vitreous GeS<sub>2</sub>, reaction S-S + HBr → S-Br + H-S of one molecule with one S-S bond, reacting bond 2.05 Å long, chosen for a low transition-state energy, attacked atom S bonded to 1 S and 1 Ge, leaving atom S bonded to 1 S and 1 Ge, angle 101° to the bond by r2SCAN+rVV10 (remark: a learned potential made the glass; other bonds change too; the highest of 2 saddles) -> zero-point correction to the transition-state energy (relative to the free gas and the empty glass) 0.00 eV
hydrogenated amorphous SiC with 42 atomic percent hydrogen (simulated as Si<sub>40</sub>C<sub>44</sub>H<sub>60</sub>), reaction Si-C + CH3OH → Si-OCH3 + H-C of one molecule with one Si-C bond, a single bond of length 1.88 Å selected for low TS energy, target Si bound to 4 C, departing C bound to 4 Si at 85°, 119° and 137° from the bond by r2SCAN+rVV10 (remark: the glass is a bond-switching model; other bonds change too; the attacked bond doesn't fully break) -> zero-point correction to the transition-state energy (relative to the free gas and the empty glass) -0.10 eV, zero-point correction to the reaction energy (from the free gas and the empty glass) 0.00 eV
vitreous GeSe<sub>2</sub>, reaction Ge-Se + NH3 → Ge-NH2 + H-Se of one molecule with one Ge-Se bond, at one 2.4 Å bond picked for a low product, with the attacked Ge bonded to 4 Se, and the leaving Se to 1 Se and 1 Ge at an angle of 108° to the bond by r2SCAN+rVV10 (remark: a learned potential made the glass; the highest of 2 saddles; a higher saddle may lie on the way) -> zero-point correction to the transition-state energy (relative to the free gas and the empty glass) 0.10 eV
vitreous InGaZnO<sub>4</sub>, reaction Ga-O + NH3 → Ga-NH2 + H-O of one molecule with one Ga-O bond, at one 2 Å bond of the attacked GaO5 unit, selected for low transition-state energy, the leaving O bound to 2 Ga and 2 In at 93°, 100° and 121° from the bond by r2SCAN+rVV10 (remark: a learned potential made the glass; other bonds change too; rough, as the saddle's unstable mode wasn't resolved; the attacked bond doesn't fully break) -> zero-point correction to the transition-state energy (relative to the free gas and the empty glass) 0.07 eV